* Cs2F7Ni2Tl [#139]: r²SCAN+U mean Bader charge on cesium atoms 0.90 e, mean Bader charge on thallium atoms 0.89 e, mean Bader charge on nickel atoms 1.49 e, mean Bader charge on fluorine atoms -0.81 e
* AlCr8Nb3 [#156]: r2SCAN g(EF) 0.56 per eV per atom
* Cu4Gd3Sn4 [#71]: r2SCAN g(EF) 0.21 per eV per atom
* Al2Cu2FeHf2Pd [#115]: r2SCAN maximum ρλ over the transport axes 14.9 ×10⁻¹⁶ Ω m²
* GdSeI [Pmmn]: r²SCAN+rVV10 hole DOS effective mass 1.6 m_0, effective density of states in the valence band at 300 K 5.2e+19 cm^-3, spacing between the uppermost valence band and the next one of like spin 0.00 eV
* GaSSe2Y4 [#10]: r2SCAN absolute value of the nuclear quadrupole coupling constant of sulfur 2.41 MHz, max. NQR freq. (S) 1.25 MHz
* ScMgRh [Pnma]: r2SCAN g(EF) 0.56 per eV per atom
* Ni3Ta2 [#129]: r2SCAN bulk modulus B0 232 GPa
* Zr4CoNiP2 [Pm]: r2SCAN total magnetic moment per atom 0.00 μB/atom
* Br5InMnPb [#15]: r²SCAN+U+rVV10 electron effective mass 0.93 m_0
* CTa2Te2 [#166]: r²SCAN+rVV10 shear elastic modulus 30.1 GPa, tensile modulus 77.3 GPa, Poisson's ratio σ 0.28, calculated density 10.4 g cm⁻³, modulus of hydrostatic compression 46.5 GPa, A^U 15
* Pd2PtV [#11]: r2SCAN V 3d orbital occupancy per atom 3.7, band center ε_3d − EF of occupied V states -2.43 eV, Pd 4d orbital occupancy per atom 9.3, band center ε_4d − EF of occupied Pd states -3.18 eV, Pt 5d orbital occupancy per atom 8.9, band center ε_5d − EF of occupied Pt states -3.94 eV
* HfNi4Sb4Zr2 [#121]: r2SCAN mean Hf Bader volume 14.6 Å3, mean Zr Bader volume 14.4 Å3, mean Ni Bader volume 16.3 Å3, mean Sb Bader volume 27.9 Å3
* MnPt4 [#87]: r2SCAN computed Eg (with SOC) 0.00 eV
* AuGe2SrZn [#119]: r2SCAN volume 20.7 A^3/atom
* Ga9In2Sr3 [#71]: r2SCAN In 5s orbital occupancy per atom 1.2, band center ε_5s − EF of occupied In states -5.19 eV, In 5p orbital occupancy per atom 2.0, band center ε_5p − EF of occupied In states -3.36 eV, Ga 4s orbital occupancy per atom 1.2, band center ε_4s − EF of occupied Ga states -6.16 eV